Calculated properties

1. ZrTi2Al in Cmcm: r²SCAN DOS at the Fermi level 0.44 per eV per atom
2. Pd4BiAs3 in Imm2: r²SCAN DOS at the Fermi level 0.42 per eV per atom
3. Sr2Ag3InGe4 in P-4m2: r²SCAN DOS at the Fermi level 0.27 per eV per atom
4. Ag2Ga2Bi in P4/mbm: r²SCAN DOS at the Fermi level 0.36 per eV per atom
5. C10H10AuN2O2S8 in P21/c: r2SCAN+rVV10 DOS at the Fermi level 0.13 per eV per atom
6. Y2Co3Si5 in C2/c: r²SCAN DOS at the Fermi level 0.33 per eV per atom
7. Pt5Ge in C2/m: r²SCAN DOS at the Fermi level 0.66 per eV per atom
8. full-Heusler LuPd2Sn: r²SCAN DOS at the Fermi level 0.40 per eV per atom